AgPd5S in P4/mmm by r2SCAN meta-GGA → interband ε2 (3 eV) 13, interband ε2 (5 eV) 5.2
MnCrTiP3O12 in R3c by r2SCAN+U → field gradient Vzz (P) -1.74 ×10²¹ V/m², field gradient's asymmetry (P) 0.97